DFT results

crystal; space group; theory; computed band gap [eV]
As2 Ga4 O11; No. 1; HSE06; 4.01